According to RPBE//r2SCAN+rVV10, the removal of one surface atom as TiF4(g) on anatase TiO2(001) with 5.5 HF per nm² adsorbed on the clean surface (lateral cell area of 1.28 nm²) (remark: not checked against measurements; a rebuilt layer, which a real surface needn't reach; an upper bound; the starting surface has a lower form) has a removal energy (at the easiest site found, with any ligands taken from the surface) of 0.72 eV.
At the r2SCAN+rVV10 level, the removal of one surface atom as LaCl3(g) on La2O3(0001) (hexagonal), starting from the bare surface, with 7.5 O per square nanometre exchanged for 2 Cl apiece (lateral cell area of 1.20 nm²) (remark: not checked against measurements; a rebuilt layer, which a real surface needn't reach; an upper bound) shows a removal energy (at the easiest site found, with any ligands taken from the surface) of 5.23 eV.
At the r2SCAN+rVV10 level, the removal of one surface atom as W(g) on bare W(110) following sulfur adsorption, 7.1 × 10¹⁴ cm⁻² S added (lateral cell area of 0.85 nm²) (remark: not checked against measurements; an upper bound) shows a removal energy (at the easiest site found, with any ligands taken from the surface) of 9.17 eV.
According to r2SCAN+rVV10, the removal of one surface atom as H2O(g) on initially bare rutile SnO2(110), after adsorbing 2.3 HBr per nm² (1.29 nm² cell) (remark: not checked against measurements; an upper bound; sensitive to the slab's thickness) has a removal energy (at the easiest site found, with any ligands taken from the surface) of 3.82 eV.
According to RPBE//r2SCAN+rVV10, the removal of one surface atom as SiF2(g) on HF-dosed-and-adsorbed Si(100)(2×1)-H (one H atop each dimer atom, 2.5 HF taken up per nm²) (lateral cell area of 1.18 nm²) (remark: not checked against measurements; a rebuilt layer, which a real surface needn't reach; an upper bound) has a removal energy (at the easiest site found, with any ligands taken from the surface) of 1.42 eV.
According to RPBE//r2SCAN+rVV10, the removal of one surface atom as ZrF4(g) on initially bare ZrN(100), after replacing 7.2 N per nm² by 3 F each (lateral cell area of 0.84 nm²) (remark: not checked against measurements; a rebuilt layer, which a real surface needn't reach; an upper bound; its electronic state is in doubt) has a removal energy (at the easiest site found, with any ligands taken from the surface) of -0.50 eV.
According to RPBE//r2SCAN+rVV10, the removal of one surface atom as CF4(g) on diamond(111), with one H on each top C atom, after replacing 4.6 H per nm² by F (lateral cell area of 0.88 nm²) (remark: not checked against measurements; an upper bound; its electronic state is in doubt) has a removal energy (at the easiest site found, with any ligands taken from the surface) of 8.93 eV.
According to RPBE//r2SCAN+rVV10, the removal of one surface atom as GeCl(g) on Ge(111) surface with each top-layer Ge bonded to one Cl, after 1.6 O/nm² are adsorbed (lateral cell area of 1.25 nm²) (remark: not checked against measurements; a rebuilt layer, which a real surface needn't reach; an upper bound) has a removal energy (at the easiest site found, with any ligands taken from the surface) of 2.09 eV.